Simulation summary

## WMoSe4 (space group Pmma)
optB88-vdW results
average electron effective mass: 0.70 m₀

## BeCd₂S₂Se (space group P3m1)
PBE results
average electron effective mass: 0.14 m₀